Simulation summary

[r2SCAN+rVV10] amorphous InGaZnO4 with a surface OH density of 6.9 nm⁻², Cl atom (bonded to B) of intact adsorbed BCl3, surface coverage 0.86 nm⁻² (remark: one small patch, and a learned potential made the glass; the surface is metastable, as it has a lower form; a bond of the surface opens): Cl–B bond length = 1.82 Å, z − z(top heavy atom of the adsorbate-free surface) = 1.3 Å
[r2SCAN+rVV10] amorphous Si3N4 with 4.3 NH2 and 4.3 NH per nm², Cl atom (bonded to B; one of 3 alike) of intact adsorbed BCl3, coverage 0.86 per nm² (remark: one small patch, and a learned potential made the glass; the surface is metastable, as it has a lower form): Cl–B bond length = 1.88 Å, z − z(top heavy atom of the adsorbate-free surface) = 1.0 Å
[r2SCAN+rVV10] Si(100)-(2×1), with one OH and one H on each dimer, and every OH on the same side of the row, Cl atom (bonded to B; one of 3 alike) of intact adsorbed BCl3, coverage 0.85 per nm² (remark: at best metastable, as a reacted form is lower): Cl–B bond length = 1.85 Å, z − z(top heavy atom of the adsorbate-free surface) = 0.5 Å